Simulation summary

According to DFT (r2SCAN), D022 VPd3 has a site magnetic moment (max.) of 1.67 μB, a magnetization of 0.00 T, a Fermi-level spin polarization magnitude of 0.00 % and an energy gain of the FM state over the most stable alternative spin configuration of -82 meV per magnetic atom.